Crystal	Symmetry	System	Theory	Remark	Result	experimental value
Si5C	I-4m2, no. 119	substitutional phosphorus impurity at the silicon site (site 2 of 3), on 1 of 45 sublattice sites	GFN1-xTB (tight binding)	-	D(E) averaged from about 0.4 eV below to about 0.4 eV above E_F 0.124 states/eV per atom	-
rock-salt TiN	Fm-3m	-	GGA-PBE	-	ΔH_f -1.71 eV/atom	formation enthalpy -334.4 kJ/mol (298 K)
Co2Cu (11-20) surface	P-3m1, no. 164	thickness t = 3.7 Å	GGA-PBEsol	-	E_vac − E_F 4.47 eV	-
ordered Cs0.5Rb0.5I	-	(11-20) film, slab thickness ca. 11 Å, Miller indices {110} in the underlying cubic lattice, Na substitution at the outermost Rb positions	revPBE+D3(BJ)	-	calculated minimum direct band gap 3.551 eV	-
R8 Ge (11-20) surface	R-3, no. 148	H-capped slab of thickness 12.5 Å	GGA-PBEsol	doubtful: it includes the strain energy of another functional's geometry	excess energy per unit surface area vs. the bulk and free H2 molecules 0.285 J m-2	-
alpha-Ga2O3 (10-11) surface	-	thickness t = 8.3 Å	GGA-PBE	-	electron affinity χ 5.31 eV	Ga2O3 (C2/m): electron affinity 4 eV (approximate)
B6N3As2P	P31m	-	GFN1-xTB (tight binding)	-	polycrystalline longitudinal sound velocity 9.828 km/s; polycrystalline transverse sound velocity 5.777 km/s; Debye temperature from elastic constants 900.3 K	-
SnPbSe2	-	sheet	r²SCAN	-	calculated bandgap 1.17 eV	-
ordered Zn0.5Cd0.5SnO3	R3, no. 146	-	GGA-PBEsol	-	D_calc 6.956 g/cm3; average nearest-neighbor distance ⟨d_NN⟩ 2.065 Å; unit-cell edge length a 5.415 Å; lattice constant c 14.42 Å; mean bond length at the Cd site for 6-fold coordination 2.332 Å; mean bond length at the Zn site for 6-fold coordination 2.172 Å	-
layered LiMoO2	R-3m	(11-20) surface, 8.3 Å film	LDA	-	D(E) averaged from about 0.2 eV below to about 0.2 eV above E_F 0.322 states/eV per atom	-
HfZrO4	I41/a	neutral O vacancy, 24-atom cell	r²SCAN	-	calculated largest energy gap near the Fermi level 2.729 eV; calculated energy of the lowest unoccupied state relative to the highest occupied state 1.258 eV	-
GeSn2N4	I-42d	-	SevenNet-l3i5 (machine-learned potential)	-	modulus of rigidity (Hill average) 63.78 GPa; Hill-averaged Young's modulus 165.7 GPa; elastic modulus C11 208.3 GPa; elastic modulus C12 130.5 GPa; elastic modulus C13 89.77 GPa; elastic modulus C33 206.1 GPa	-
Si5PC2	P1, no. 1	middle impurity pair	AM05	doubtful: it includes the strain energy of another functional's geometry	E_int of the pair (< 0 for attraction) -0.180 eV	-
TaSi2	P3212, no. 153	neutral vacant tantalum site, 27-atom simulation cell	GGA-PBE	-	average outward relaxation of the first-neighbor shell around the defect -0.076 Å; max. displacement of host atoms 0.171 Å	-
CaCoAuAl9	P-6m2, no. 187	substitutional gallium impurity at the aluminum site (10-fold site), on 1 of 18 sublattice sites	r²SCAN	doubtful: it includes the strain energy of another functional's geometry	energy of substitution 0.17 eV	-
Ti5TaAl2C4	P3m1	-	GGA-PBEsol	-	ΔH_f -0.82 eV/atom	-